| Compound | Space group | System | Theory | Remark | Result | experiment |
|---|---|---|---|---|---|---|
| C-type lutetium pyrosilicate | - | at 4.5 GPa | WC | - | harmonic average of the effective mass of holes over crystal directions 2.551 mₑ | - |
| LiAgNaTaTe4 | P222 | - | r2SCAN meta-GGA | doubtful | harmonic average of the effective mass of holes over crystal directions 0.895 mₑ | - |
| C4H8N2O3 | P2_1 | at 2 GPa | rVV10 | doubtful | harmonic average of the effective mass of holes over crystal directions 2.392 mₑ | - |
| CdIn2SiO6 | R3 | +4.5% uniaxial strain along [0001] | DFT (PBEsol) | - | harmonic average of the effective mass of holes over crystal directions 2.151 mₑ; elastic strain energy 13.28 meV/atom; longitudinal stress in uniaxial tension (+) or compression (−) 8.727 GPa | - |
| C5H5FAtN | P2_1/m | - | r2SCAN+D3(BJ) | doubtful | harmonic average of the effective mass of holes over crystal directions 2.029 mₑ | - |
| chlorothiazide (C7H6ClN3O4S2) | P1 | +1% biaxial strain in the (001) plane | rVV10 | doubtful: the cell isn't fully relaxed | harmonic average of the effective mass of holes over crystal directions 5.057 mₑ; elastic strain energy 0.162 meV/atom; average of the two in-plane principal stresses (tension taken as positive) 0.240 GPa | - |
| ZnTa2O6 | C2 | -1.2% biaxial strain in the (001) plane | r2SCAN meta-GGA | doubtful | harmonic average of the effective mass of holes over crystal directions 2.080 mₑ | - |
| ordered ZnSe0.5Te0.5 | Cm | on the lattice of Mn2SeTe | DFT (PBEsol) | - | harmonic average of the effective mass of holes over crystal directions 0.209 mₑ | - |
| yttrium oxybromide | R-3m | on the lattice of YOCl | DFT-LDA | - | harmonic average of the effective mass of holes over crystal directions 2.361 mₑ | - |
| SiCl4 | I-43m | at 1.5 GPa | PBEsol+D3(BJ) | - | harmonic average of the effective mass of holes over crystal directions 1.719 mₑ | - |
| magnesium orthostannate | C2/m | -0.75% uniaxial strain along [100] | MVS | doubtful | harmonic average of the effective mass of holes over crystal directions 2.707 mₑ | - |
| C4HN5 | P2_1/c | - | r2SCAN+D3(BJ)-ATM | - | harmonic average of the effective mass of holes over crystal directions 5.460 mₑ | - |
| GeSi5 | P-3m1 | +1% uniaxial strain along [0001] | DFT-LDA | doubtful: the gap is so narrow that the bands may be inverted | harmonic average of the effective mass of holes over crystal directions 0.179 mₑ | - |
| Zn3Se2Te | P31m | - | GLLB-SC | - | harmonic average of the effective mass of holes over crystal directions 0.287 mₑ | - |
| cadmium(II) sulfide | R3m | +3% uniaxial strain along [1-100] | DFT (PBEsol) | - | harmonic average of the effective mass of holes over crystal directions 0.310 mₑ; elastic strain energy 3.298 meV/atom; longitudinal stress in uniaxial tension (+) or compression (−) 1.550 GPa | unstrained CdS (P63mc): hole mass = 0.8 m_e (density-of-states) |
| CuGa2PS2 | I-4m2 | - | DFT (PBEsol) | - | harmonic average of the effective mass of holes over crystal directions 0.276 mₑ; shear modulus (VRH average) 41.24 GPa; E_Hill 106.7 GPa; single-crystal elastic constant C11 153.4 GPa; single-crystal elastic constant C12 37.69 GPa | - |